Calculated properties

1. Li16Sb2N8O (R-3): TPSS (remark: doubtful: it includes the strain energy of another functional's geometry) ΔE_f -0.62 eV/atom
2. SrBaZr2O6 (P4/mmm, No. 123): GGA-PBE ΔE_f -3.28 eV/atom